Calculated properties

ordered Mg0.5Zn0.5Te (space group Pmn21)
functional: r2SCAN+rVV10
rms displacement at 298 K (Mg, a): 0.146 Å
rms displacement at 298 K (Mg, b): 0.137 Å
rms displacement at 298 K (Mg, c): 0.145 Å
rms displacement at 298 K (Zn, a): 0.135 Å
rms displacement at 298 K (Zn, b): 0.141 Å
rms displacement at 298 K (Zn, c): 0.132 Å